Computed values

PBEsol predicts that bismuth substituting for mercury in HgCuAgSiSe4 in I-4, tetragonal (1 of 4 replaced) has a calculated gap between the highest occupied and lowest unoccupied levels of 0.000 eV.